compound	symmetry	method	C$_{11}$ [GPa]	C$_{12}$ [GPa]	C$_{13}$ [GPa]	C$_{33}$ [GPa]	C$_{44}$ [GPa]
AgHBr$_2$	I4/mcm	WC	-1139	1251	29.96	49.65	0.46